crystal	space group	functional	remark	energy relative to the zinc blende structure [meV/atom]
wurtzite cadmium monosulfide	P6$_3$mc	PET-OMAD-S+D3(BJ) (machine-learned potential)	-	-0.49
wurtzite gallium monophosphide	P6$_3$mc	DFT-PBE	doubtful: it includes the strain energy of another functional's geometry	11.15
wurtzite zinc monoselenide	-	r²SCAN+D3(BJ)	doubtful: it includes the strain energy of another functional's geometry	4.75
zinc monoxide	P4$_2$/mnm	DFT-PBEsol	-	24.65